Calculations on a neutral Ta-on-Ni antisite (Ta_Ni) in tetragonal intermetallic Ta3Ni2 in #139 (tantalum-rich, 25 atoms/cell) with PET-OMat-S (machine-learned potential) yield a formation energy of 0.76 eV.